RPBE on rescaled rev-vdW-DF2 geometries predicts that a layer of atomic N on the Al-terminated γ-TiAl(110) surface (indices of the four-atom cell, 4.4 N atoms/nm²) (remark: the same calculation in rev-vdW-DF2 missed its lab check on pure metals) has a mean E_ads per N from NH3(g) with release of 3/2 H2(g), negative for exothermic adsorption of -0.45 eV.

r2SCAN+rVV10 on rescaled rev-vdW-DF2 geometries gives a layer of N atoms adsorbed on the (0001) surface of Ti5Si3 terminated by Si and Ti (N coverage of 4.2 atoms/nm²) (remark: the same calculation in rev-vdW-DF2 missed its lab check on pure metals; the slab may have a lower magnetic state; metastable, as a structure with one of the layer's atoms under the surface lies lower) a mean E_ads per N from NH3(g) with release of 3/2 H2(g), negative for exothermic adsorption of -0.86 eV.